When Y2TaPt4Ga3 (space group P-4m2) is calculated with r²SCAN, the theoretical SOC-corrected band gap is 0.00 eV.
When TaCrSi (space group P-62m) is calculated with r²SCAN, the theoretical SOC-corrected band gap is 0.00 eV.
We ran r²SCAN on Ta<sub>6</sub>WFe<sub>5</sub> (space group Cmmm) and found that its theoretical SOC-corrected band gap is 0.00 eV.
When Ba<sub>2</sub>GaTeSe<sub>5</sub> (space group Cmc2<sub>1</sub>) is calculated with HSE, the theoretical SOC-corrected band gap is 0.00 eV.
When Pd<sub>2</sub>PtSn (space group P4/mmm) is calculated with HSE, the theoretical SOC-corrected band gap is 0.00 eV.
When ScPd<sub>5</sub>Sb (space group P4/mmm) is calculated with HSE, the theoretical SOC-corrected band gap is 0.00 eV.
When CaAu2Al (space group P63/mmc) is calculated with r²SCAN, the theoretical SOC-corrected band gap is 0.00 eV.
When Ca<sub>2</sub>Au<sub>6</sub>Sb (space group P-3m1) is calculated with r²SCAN, the theoretical SOC-corrected band gap is 0.00 eV.
We ran r²SCAN on Co<sub>5</sub>Pt (space group Cm) and found that its theoretical SOC-corrected band gap is 0.00 eV.
When SrIn<sub>2</sub>Sn<sub>3</sub> (space group C2/c) is calculated with r²SCAN, the theoretical SOC-corrected band gap is 0.00 eV.
We ran r²SCAN on CaPdZnSn2 (space group I-4m2) and found that its theoretical SOC-corrected band gap is 0.00 eV.
When Tl<sub>2</sub>Mn<sub>2</sub>InSe<sub>6</sub> (space group C2/m) is calculated with r²SCAN+rVV10, the theoretical SOC-corrected band gap is 0.00 eV.